DFT results

Be2SnGeP2As2 (C2) was studied in PET-OMAD-S (machine-learned potential) (remark: without LO-TO splitting), where its top zone-centre optical mode equals 579 1/cm.